According to r²SCAN+D3(BJ), Zn$_3$Sb$_6$SeS$_2$ in Cm has a formation energy of -0.33 eV per atom. At the GGA-PBEsol level, KTl2TaO4 in Cm shows a formation energy of -1.84 eV per atom. At the r2SCAN meta-GGA level, Mg$_5$O$_2$Te$_3$ in I$\bar{4}$m2 shows a formation energy of -1.54 eV per atom. At the HSE06 hybrid DFT level, BiAgEu in P6$_3$mc shows a formation energy of -0.73 eV per atom. At the RPA@r²SCAN level, InCu in P6$_3$/mmc shows a formation energy of 0.03 eV per atom. At the r2SCAN meta-GGA level, Ti2Si3C5 in Imm2 shows a formation energy of -0.27 eV per atom. According to r2SCAN meta-GGA, AlLa$_2$Si in Amm2 has a formation energy of -0.66 eV per atom. According to r2SCAN meta-GGA, InNi$_2$ in Fd$\bar{3}$m has a formation energy of -0.01 eV per atom.